Simulation summary

Compound  Space group  Case  Theory  Remark  Elastic tensor component C44 [GPa]
InGa2  I4/mmm, No. 139  fixed InSn2 cell  HSE  doubtful: it relaxed to a cell whose proportions differ from the given one's by over 8%  -1.63